DFT results

W((CH3)3CN)2(N(CH3)2) adsorbed on W(110) | optB88-vdW//rev-vdW-DF2 (remark: the same calculation in rev-vdW-DF2 missed its lab check) | formation energy w.r.t. W(s) + CH4(g) + NH3(g) + H2(g) 3.75 eV
CH3CH2C(C)(O)CHCC adsorbed on Ru(10-15) | r2SCAN+rVV10//rev-vdW-DF2 (remark: the same calculation in rev-vdW-DF2 missed its lab check) | E_f [CH4(g)/H2O(g)/H2(g) reference] 6.24 eV
Mo(HBr)(NH) adsorbate on the mixed molybdenum/nitrogen termination of beta-Mo2N(001) | r2SCAN+rVV10//rev-vdW-DF2 (remark: the same calculation in rev-vdW-DF2 missed its lab check) | formation energy w.r.t. Mo(s) + HBr(g) + NH3(g) + H2(g) 0.38 eV
CH2C(O)CHC(C)O_ads on rhodium (211) | r2SCAN+rVV10//rev-vdW-DF2 (remark: the same calculation in rev-vdW-DF2 missed its lab check; the slab's lower magnetic state isn't used) | E_f [CH4(g)/H2O(g)/H2(g) reference] 5.49 eV
Ir(CH2CHCH2)2_ads on iridium (111) | optB88-vdW//rev-vdW-DF2 (remark: the same calculation in rev-vdW-DF2 missed its lab check) | formation energy relative to Ir(s), CH4(g) and H2(g) 4.60 eV
MoO(OH)_ads on molybdenum (321) | optB88-vdW//rev-vdW-DF2 (remark: the same calculation in rev-vdW-DF2 missed its lab check) | formation energy relative to Mo(s), H2O(g) and H2(g) -2.97 eV
nitrogen substituting for oxygen in amorphous indium gallium zinc oxide (In:Ga:Zn = 10:1:1), at an O site originally bonded to In at 2.08 Å, Zn at 2.09 Å, In at 2.11 Å, In at 2.52 Å, Fermi level at the conduction band minimum, against ½N2 and ½O2 | HSE (remark: a learned potential made the glass; not checked against measurements, and a related check on crystals missed; one site in one model; may include the glass's own relaxation) | formation energy of the defect in the +1 charge state 5.06 eV | formation energy of the defect in the -1 charge state 4.26 eV
interstitial F in amorphous In-Ga oxide (In:Ga = 1:5), mean over sites, Fermi level at the conduction band minimum, against ½F2 | r²SCAN (remark: a learned potential made the glass; not checked against measurements) | formation energy of the defect in the -1 charge state -3.33 eV
CH2C adsorbed on Si-terminated hexagonal MoSi2(10-11) | optB88-vdW//rev-vdW-DF2 (remark: the same calculation in rev-vdW-DF2 missed its lab check) | formation energy relative to CH4(g) and H2(g) 1.90 eV
nitrogen substituting for oxygen in amorphous indium gallium zinc oxide (In:Ga:Zn = 2:3:1), O site, originally CN = 3 with r(O–Ga) = 1.81, 1.87 Å and r(O–In) = 2.25 Å, E_C − E_F = 0, w.r.t. ½N2 and ½O2 | HISS (remark: a learned potential made the glass; not checked against measurements, and a related check on crystals missed; a single hole may be bound too weakly; one site in one model) | formation energy of the defect in the 0 charge state 4.76 eV
F on O's site in amorphous InGaZnO4 of low density (5.53 g/cm³), at an O site originally bonded to In at 2.13 Å, In at 2.16 Å, In at 2.22 Å, In at 2.34 Å, Fermi level at the conduction band minimum, against ½F2 and ½O2 | DD-PBE0 (remark: a learned potential made the glass; not checked against measurements; one site in one model; the ion has left its site, so it's more like an interstitial near a neutral vacancy; includes a lasting rearrangement of the glass) | formation energy of the defect in the -1 charge state -0.94 eV
CH3CCHC(CH3)O adsorbed on Al/Ni-terminated NiAl(110) | optB88-vdW//rev-vdW-DF2 (remark: the same calculation in rev-vdW-DF2 missed its lab check) | E_f [CH4(g)/H2O(g)/H2(g) reference] 4.55 eV
adsorbed CHNH2 on Al/Sc-terminated Al3Sc(111) | rev-vdW-DF2 (remark: this method missed its lab check) | E_f [CH4(g)/NH3(g)/H2(g) reference] 0.67 eV
nitrogen substituting for oxygen in amorphous indium gallium zinc oxide (In:Ga:Zn = 1:2:1), at an O site originally bonded to Ga at 1.84 Å, Zn at 1.88 Å, Ga at 1.88 Å, Fermi level at the conduction band minimum, against ½N2 and ½O2 | r²SCAN (remark: a learned potential made the glass; not checked against measurements, and a related check on crystals missed; one site in one model; may include the glass's own relaxation) | formation energy of the defect in the +1 charge state 4.42 eV | formation energy of the defect in the -1 charge state 3.69 eV
surface-bound AlH(CH3) on aluminum-terminated Al3Ti(110) | rev-vdW-DF2 (remark: this method missed its lab check) | energy of formation from Al(s) and CH4(g) -0.17 eV
V_O near the a-Al2O3/a-InGa3Zn2O8 interface, 4.2 Å from interface 1 in a-Al2O3, coordinated by 4 Al, E_F at the a-InGa3Zn2O8 VBM, chemical potential referenced to O2 molecules | HISS (remark: one site in one model; a lower structure may be missing; not checked against measurements) | formation energy, charge state +2 -1.93 eV